formula, space group, case, functional, remark, result
La₃Cu₄Ge₄ (107), "Immm, no. 71", -, r2SCAN meta-GGA, "on (107), nearest to Cu and Ge", r2SCAN energy of H₂ fragments coadsorbed on neighboring sites -1.01 eV
BaBe₂O₃, "R-3m, no. 166", -, HSE06 hybrid DFT, -, calculated energy band gap 5.36 eV
Hf2Bi, I4/mmm, -, r2SCAN+rVV10, -, E_form -0.20 eV atom⁻¹
"GaAs with 35% AlAs, doped with 10^17.55 cm⁻³ Zn, grown at 600 °C with anion share 0.42", -, -, VASP (PBEsol with hybrid band edges), -, common logarithm of the number of holes per cubic centimeter 17.45; acceptor binding energy 0.0476 eV; log10 of the compensating charge concentration in cm⁻³ 12.32; solute supersaturation Δμ -0.401 eV
defect chalcopyrite zinc aluminum telluride, -, -, "an optimally tuned hybrid (PBE-based, with a spin-orbit correction)", -, calculated difference between the minimum direct gap and the fundamental gap with the optimally tuned hybrid functional 0.03 eV
ThZr₂W₃Re₃ (0001), "P-3m1, no. 164", -, r2SCAN meta-GGA, -, vacuum work function 2.50 eV
BaAl4, I4/mmm, (112) surface, r2SCAN meta-GGA, -, vacuum work function 3.55 eV
GaAsO4, Cmmm, -, r2SCAN meta-GGA, -, net magnetic moment μ 0.00 μB/atom
LaCoBN, P4/nmm, -, r2SCAN meta-GGA, -, atomic volume 12.8 Å³ per atom
L21 ScCu₂Al, -, -, DFT (PBE), -, atomic volume 15.0 Å³ per atom
CsGdO₂, "R3m, no. 160", -, "r2SCAN, with faces that PET-OMat relaxed and DFT didn't", -, formation energy of a 5 nm nanoparticle (slabs relaxed with an MLIP only) -2.746 eV atom⁻¹
"crystal of GaAs with beryllium doping of 10^19.9 per cm³, thermally annealed at 350 °C following 1000 °C growth at anion share 0.5 under hydrogen at 10^−3.5 bar", -, -, HSE (33% exact exchange) with charged-cell correction, -, acceptor binding energy 0.0205 eV
La₂MgIr, "Fm-3m, no. 225", -, DFT (PBE), -, ρ 7.92 g/cc; energy relative to competing phases 208 meV/atom; cohesive energy per atom 4.62 eV atom⁻¹; density of states at the Fermi level 0.64 per eV per atom
"ZIF(Cd) with F at each of ligand sites 2, 4 and 5", -, -, PBE perturbation theory with r2SCAN-D4 force constants, -, static dielectric constant 1.96
"SnS with 10^19.85 sodium dopant atoms per cubic centimetre, synthesized at 450 °C with the anion share set to 0.7", -, -, HSE (33% exact exchange) defect energies in mass action, "in holes, at the solubility limit", log10 of the doping limit per cubic centimeter 19.70
Ga₂In₂As₃P structure under an imposed strain of +0.5%, -, -, "HSE with spin-orbit coupling, exact exchange interpolated by composition", -, energy of the lowest X or L valley above the Γ valley 0.495 eV